Computed values

crystal & symmetry & theory & result \\
\hline
AsNi2GaO6 & R3, #146 & DFT (PBEsol) & elastic constant C33 290.5 GPa; elastic constant C44 78.28 GPa; largest spin moment on one atom 1.438 μB; Poisson's ratio (Hill average) 0.316; longitudinal speed of sound in a polycrystal 7.103 km/s; transverse speed of sound in a polycrystal 3.684 km/s \\
RuRhNi2Cu8 & I4/mmm & r2SCAN meta-GGA & elastic constant C33 206.8 GPa; elastic constant C44 107.9 GPa; largest spin moment on one atom 1.587 μB; Poisson's ratio (Hill average) 0.353; longitudinal speed of sound in a polycrystal 5.220 km/s; transverse speed of sound in a polycrystal 2.490 km/s \\
Ag2MgBaP2O8 & P-3, #147 & r2SCAN meta-GGA & elastic constant C33 127.8 GPa; elastic constant C44 41.66 GPa; Poisson's ratio (Hill average) 0.302; longitudinal speed of sound in a polycrystal 5.489 km/s; transverse speed of sound in a polycrystal 2.923 km/s; elastic Debye temperature 418.7 K \\
SnLi2MgS4 & I-42m, #121 & r2SCAN meta-GGA & elastic constant C33 50.51 GPa; elastic constant C44 23.68 GPa; Poisson's ratio (Hill average) 0.311; longitudinal speed of sound in a polycrystal 4.952 km/s; transverse speed of sound in a polycrystal 2.594 km/s; elastic Debye temperature 307.6 K \\